DFT results

PBEsol+D3(BJ) gives the K2NiF4-type Ca2SiO4(100) surface (3.6 Å slab) an IP of 4.4 eV.